Computed values

When RbHgZnCl5 (C2/c) is calculated with r2SCAN+rVV10, the average Rb Bader charge is 0.87 e, the average Hg Bader charge is 0.97 e, the average Zn Bader charge is 1.18 e and the average Cl Bader charge is -0.61 e. We ran r2SCAN on PdSnAs (F-43m) and found that its average Pd Bader charge is -0.47 e, its average Sn Bader charge is 0.71 e and its average As Bader charge is -0.25 e. We ran r2SCAN on ThB4O8 (C2/c) and found that its average Th Bader charge is 2.89 e, its average B Bader charge is 2.44 e and its average O Bader charge is -1.58 e. When Co3Al2Si3O12 (Ia-3d) is calculated with r2SCAN+U, the average Co Bader charge is 1.46 e, the average Al Bader charge is 2.61 e, the average Si Bader charge is 3.31 e and the average O Bader charge is -1.63 e. We ran r2SCAN on Y3Fe2Si3 (Cmcm) and found that its average Y Bader charge is 1.57 e, its average Fe Bader charge is -0.38 e and its average Si Bader charge is -1.32 e. We ran r2SCAN on Sr7W4O19 (C2/m) and found that its average Sr Bader charge is 1.65 e, its average W Bader charge is 3.09 e and its average O Bader charge is -1.26 e. When Ca2MgIn (Cmcm) is calculated with r2SCAN, the average Ca Bader charge is 1.27 e, the average Mg Bader charge is 0.50 e and the average In Bader charge is -3.05 e. When MgRh6Al5 (Immm) is calculated with r2SCAN, the average Mg Bader charge is 1.61 e, the average Rh Bader charge is -1.97 e and the average Al Bader charge is 2.04 e. We ran r2SCAN+rVV10 on Tl2Sc2NpS6 (C2/m) and found that its average Tl Bader charge is 0.65 e, its average Sc Bader charge is 1.87 e, its average Np Bader charge is 2.02 e and its average S Bader charge is -1.18 e. When BaCuTe2S4 (I-42m) is calculated with r2SCAN, the average Ba Bader charge is 1.51 e, the average Cu Bader charge is 0.58 e, the average Te Bader charge is 0.61 e and the average S Bader charge is -0.83 e. We ran r2SCAN on CaMg9Ga3 (C2/m) and found that its average Ca Bader charge is 1.30 e, its average Mg Bader charge is 1.00 e and its average Ga Bader charge is -3.22 e. We ran r2SCAN on CaGeO3 (R-3) and found that its average Ca Bader charge is 1.59 e, its average Ge Bader charge is 2.50 e and its average O Bader charge is -1.36 e. We ran r2SCAN+rVV10 on CsRuBr6 (F-43m) and found that its average Cs Bader charge is 0.85 e, its average Ru Bader charge is 1.22 e and its average Br Bader charge is -0.35 e. We ran r2SCAN on La3NiGeS7 (P1) and found that its average La Bader charge is 1.93 e, its average Ni Bader charge is 0.44 e, its average Ge Bader charge is 1.44 e and its average S Bader charge is -1.10 e. We ran r2SCAN+rVV10 on La10Al5Br4 (I4/mcm) and found that its average La Bader charge is 1.09 e, its average Al Bader charge is -1.53 e and its average Br Bader charge is -0.81 e. When SrScSn (P4/nmm) is calculated with r2SCAN, the average Sr Bader charge is 1.32 e, the average Sc Bader charge is 1.25 e and the average Sn Bader charge is -2.57 e. When MnAu4Bi (P4/mmm) is calculated with r2SCAN, the average Mn Bader charge is 1.08 e, the average Au Bader charge is -0.41 e and the average Bi Bader charge is 0.57 e. When C4H5ON2Br (P-1) is calculated with r2SCAN+rVV10, the average C Bader charge is 0.41 e, the average H Bader charge is 0.22 e, the average O Bader charge is -0.80 e, the average N Bader charge is -0.97 e and the average Br Bader charge is -0.01 e. We ran r2SCAN on Nb5VRu2 (I4/mmm) and found that its average Nb Bader charge is 0.51 e, its average V Bader charge is 0.35 e and its average Ru Bader charge is -1.45 e. We ran r2SCAN on ZrTiPd4 (Cmcm) and found that its average Zr Bader charge is 1.68 e, its average Ti Bader charge is 1.47 e and its average Pd Bader charge is -0.79 e. We ran r2SCAN on Eu3Pd2Sn2 (Pbcm) and found that its average Eu Bader charge is 1.24 e, its average Pd Bader charge is -1.03 e and its average Sn Bader charge is -0.84 e. When YGaF6 (C2/m) is calculated with r2SCAN+rVV10, the average Y Bader charge is 2.45 e, the average Ga Bader charge is 2.21 e and the average F Bader charge is -0.78 e. When CaIrPN (P4/nmm) is calculated with r2SCAN, the average Ca Bader charge is 1.52 e, the average Ir Bader charge is -0.47 e, the average P Bader charge is 1.01 e and the average N Bader charge is -2.07 e. When KAuPuS3 (Cmcm) is calculated with r2SCAN+rVV10, the average K Bader charge is 0.83 e, the average Au Bader charge is 0.00 e, the average Pu Bader charge is 1.92 e and the average S Bader charge is -0.92 e.